Simulation summary

Task: estimate the transition-state theory on r2SCAN+rVV10 (no better than guessing on published processes) result for the initial uptake of tricarbonyl(trimethylenemethane)ruthenium after the inhibitor bis(dimethylamino)dimethylsilane (100 Pa; a layer with a one-molecule gap in each cell wherever it stays, which leaves SiOCH with none) on TiN(111), with a full layer of O in the places of the next N, and H on one O in three versus methylated amorphous SiO2 (a model of SiOCH), with 2.8 Si-CH3 and 1.4 OH per nm² (precursor at 10 Pa) (remark: this method missed its lab check on sticking probabilities; first steps on ideal surfaces, not a film's selectivity; one patch of a glass that a learned potential made; the slab may have a lower form; this approach missed its lab check on selectivity; uptake on SiOCH may be too low; uptake on oxidised TiN is rough).
Answer: lg of the uptake rate on surface-oxidised TiN relative to that on SiOCH, at 150 °C -4.2